First-principles data

Crystal & System & Method & Remark & top of the valence band relative to that in the wurtzite film after aligning at the anion sites [eV] & Lowest unoccupied level with respect to that of the wurtzite film, using the anions for alignment [eV] \\
\hline
calcium and hafnium co-doped AlN, hexagonal BN-like polymorph with planarity enforced, 8.33% and 8.33% of cation sites respectively & epitaxially strained to the (0001) plane of the wurtzite phase at +2% biaxial strain, single Al$_{40}$Ca$_4$Hf$_4$N$_{48}$ SQS & HSE06 on r2SCAN+rVV10 geometries & not checked against measurements & 0.79 & 0.01 \\
zinc and silicon co-doped GaN, hexagonal BN-like polymorph with planarity enforced, 8.33% and 8.33% of cation sites respectively & epitaxially strained to the (0001) plane of the wurtzite phase at -2% biaxial strain, single Ga$_{40}$Zn$_4$Si$_4$N$_{48}$ SQS & HSE06 on r2SCAN+rVV10 geometries & not checked against measurements & -0.26 & -0.33 \\
layered hexagonal (held flat) GaN with Zn on 8.33% of the cation sites and Ti on 8.33% of the cation sites & clamped to the wurtzite phase's (0001) plane at 0% biaxial strain, one quasi-random Ga40Zn4Ti4N48 cell & HSE06 on r2SCAN+rVV10 geometries & not checked against measurements & 0.27 & 0.42 \\
layered hexagonal (held flat) Al0.75Sc0.25N with Si on 6.25% of the cation sites and compensating vacancies on 2.08% of the cation sites & clamped to the wurtzite phase's (0001) plane at +1% biaxial strain, one quasi-random Al32Sc12Si3N48 cell & HSE06 on r2SCAN+rVV10 geometries & not checked against measurements & 0.63 & -0.31 \\